DFT results

Compound  System  Functional  Remark  Result
Al(CH3)3 on Cl-precovered Rh(211) (5.6 Cl/nm²)  1.07 nm² cell  optB88-vdW//rev-vdW-DF2  the same calculation in rev-vdW-DF2 missed its lab check on clean surfaces; a bond is so stretched that an adsorbate may be little more than its pieces; an adsorbed state may be short-lived; it may split as it lands  adsorption energy (negative if bound) -1.64 eV; change in adsorption energy from the clean surface (positive if weaker) 0.60 eV
HBr adsorbed on Si(100)-(2×1), with one Br on each dimer atom  coverage 0.85 per nm², intact  r²SCAN+rVV10  not checked against measurements  adsorption energy (negative if bound) -0.21 eV
chd adsorbed on Ir(111) precovered with 2.9 CH2CHCH2 per nm²  1.03 nm² cell, chd: 1,3-cyclohexadiene  r²SCAN+rVV10//rev-vdW-DF2  the same calculation in rev-vdW-DF2 missed its lab check on clean surfaces; the layer rearranges into a higher form than its reference, and a lower one may exist  adsorption energy (negative if bound) -2.22 eV; change in adsorption energy from the clean surface (positive if weaker) 0.74 eV
HCHO(ads) on PF3-precovered Mo(110) with a PF3 areal density of 3.6 × 10^14 cm⁻²  1.12 nm² cell  r²SCAN+rVV10//rev-vdW-DF2  the same calculation in rev-vdW-DF2 missed its lab check on clean surfaces  adsorption energy (negative if bound) -2.72 eV; change in adsorption energy from the clean surface (positive if weaker) -0.04 eV
acetic acid adsorbed on AlN(10-10), with one F on each top Al and one H on each top N  coverage 1.08 per nm², intact  r²SCAN+rVV10  not checked against measurements  adsorption energy (negative if bound) -0.91 eV
SiH2I2 adsorbed on a silicon-terminated NbSi2(10-12) slab precovered with 6.5 bromine atoms per nm²  1.53 nm² cell  r²SCAN+rVV10//rev-vdW-DF2  the same calculation in rev-vdW-DF2 missed its lab check on clean surfaces; the surface itself rearranges  adsorption energy (negative if bound) -0.49 eV
ClF3 adsorbed on bare wurtzite ZnO(10-10)  coverage 0.75 per nm², intact  rev-vdW-DF2//r²SCAN+rVV10  not checked against measurements; at best metastable, as a reacted form is lower in r2SCAN+rVV10  adsorption energy (negative if bound) -2.00 eV
NH2 on the pristine SrO-terminated (001) surface of tetragonal SrTiO3  coverage 0.83 per nm², intact  rev-vdW-DF2//r²SCAN+rVV10  not checked against measurements; the real surface's reconstruction is left out  adsorption energy (negative if bound) -0.83 eV